Simulation summary

When AgBr8In2Rb (P-1) (pressurized to 1 GPa) is calculated with GLLB-SC, the electron band mass is 0.41 m_0.
We ran PBE on AlGa5N6 (Cm) and found that its electron band mass is 0.20 m_0.
We ran PBE on CO8Si3 (C2) and found that its electron band mass is 0.92 m_0.
We ran optB88-vdW on CoMo2NbO10 (P4mm) (remark: doubtful: the gap is so narrow that the bands may be inverted) and found that its electron band mass is 1.30 m_0.
In experiments on unstrained BaO3Ti (P4mm), the electron mass is 6.5 m_e. When tetragonal perovskite BaO3Ti (+1.5% (100) biaxial strain) is calculated with revPBE, the electron band mass is 0.64 m_0.
When CdZn3Se2Te2 (Pm) (-2.4% biaxial strain in the (001) plane) is calculated with r2SCAN, the electron band mass is 0.11 m_0.
We ran PBE on ordered Y3Sc0.5In0.5N4 (C2/m) and found that its electron band mass is 0.26 m_0.
We ran PBEsol on rock-salt INa (-4.5% [111] uniaxial strain, lateral dimensions fixed) and found that its electron band mass is 0.25 m_0.
When ordered BeZn0.5Cd0.5O2 (Pm) is calculated with PBEsol, the electron band mass is 0.31 m_0.
When ordered Cs0.5Rb0.5GaBr0.5Cl2.5 (Imm2) is calculated with PBEsol (remark: doubtful), the electron band mass is 0.30 m_0.
When alpha-F2Pb (+3.6% (001) biaxial strain) is calculated with LDA, the electron band mass is 0.81 m_0.
Experimentally, O2Si (amorphous) has an electron mass of 0.5 m_e (film, tunnelling effective mass, thermally grown thin oxide, Fowler-Nordheim tunnelling). We ran PBEsol on stishovite (O2Si) and found that its electron band mass is 0.44 m_0.